First-principles data

We ran DFT (r2SCAN) on ordered Hg0.6Zn0.4Te (space group I-4m2, no. 119) (uniaxial ε_[001] = +2.4%, ε⊥ = 0) (remark: without LO-TO splitting) and found that its maximum zone-center phonon frequency (no LO-TO splitting) is 176 cm^-1. When ordered In0.8Ga0.2P0.8Sb0.2 (space group Imm2, no. 44) (6 GPa) is calculated with hybrid DFT (HSE06) (remark: without LO-TO splitting), the maximum zone-center phonon frequency (no LO-TO splitting) is 366 cm^-1. We ran rev-vdW-DF2 on Li2BiSbSe4 (space group P2/m, no. 10) (remark: without LO-TO splitting) and found that its maximum zone-center phonon frequency (no LO-TO splitting) is 240 cm^-1. When CoPt2Al4 (space group R-3m, no. 166) (+1.2% (0001) biaxial strain) is calculated with DFT (PBEsol) (remark: without LO-TO splitting), the maximum zone-center phonon frequency (no LO-TO splitting) is 348 cm^-1. When InAl4As4Sb (space group R3m) is calculated with DFT (LDA) (remark: without LO-TO splitting), the maximum zone-center phonon frequency (no LO-TO splitting) is 381 cm^-1. When InSn3C3N (space group Pm, no. 6) is calculated with DFT (r2SCAN) (remark: without LO-TO splitting), the maximum zone-center phonon frequency (no LO-TO splitting) is 659 cm^-1. When Ba3AlO (space group Pm-3m) is calculated with PET-OMAD-S (machine-learned potential) (remark: without LO-TO splitting), the maximum zone-center phonon frequency (no LO-TO splitting) is 153 cm^-1. When ZrTiPd (space group P4/nmm, no. 129) (+1.6% (001) biaxial strain, out-of-plane dimension fixed) is calculated with DFT (PBEsol) (remark: without LO-TO splitting), the maximum zone-center phonon frequency (no LO-TO splitting) is 279 cm^-1. When HfIrRhIn (space group I-4m2, no. 119) is calculated with MACE-MPA-0 (machine-learned potential) (remark: without LO-TO splitting), the maximum zone-center phonon frequency (no LO-TO splitting) is 179 cm^-1. We ran DFT (PBEsol) on KAgPCl6 (space group C2, no. 5) (remark: without LO-TO splitting) and found that its maximum zone-center phonon frequency (no LO-TO splitting) is 380 cm^-1. We ran MACE-MPA-0 (machine-learned potential) on Zr2Ti2PbP (space group I4mm, no. 107) (remark: without LO-TO splitting) and found that its maximum zone-center phonon frequency (no LO-TO splitting) is 305 cm^-1. We ran DFT (r2SCAN) on Mn3ZnC (space group Pm-3m, no. 221) (+2.4% (110) biaxial strain, out-of-plane dimension fixed) (remark: without LO-TO splitting) and found that its maximum zone-center phonon frequency (no LO-TO splitting) is 640 cm^-1.